Ruddlesden-Popper Sr2TiO4, V_Ti center, in the growth that favours it most
functional: r2SCAN with HSE06 band edges
ΔEf(q = -3) with the Fermi energy at the VBM: 8.79 eV
ΔEf(q = -4) with the Fermi energy at the VBM: 10.77 eV

(Ta0.25V0.75)2GaC (P6_3/mmc), random mixed crystal
functional: r²SCAN
average tantalum–carbon nearest-neighbour (NN) separation: 2.13 angstrom
average vanadium–carbon nearest-neighbour (NN) separation: 2.03 angstrom

rhombohedral FeAuF6 (iron gold fluoride) (R-3), (11-20) slab, F-terminated, with F and F beneath
functional: r2SCAN+U
unoccupied surface-state position below the conduction band edge: 0.28 eV
direction-averaged surface stress (tensile positive): 0.5 N/m

orthorhombic MnPt3O6 (manganese platinum oxide) (Cmmm)
functional: r²SCAN
formation energy per atom: -0.94 eV per atom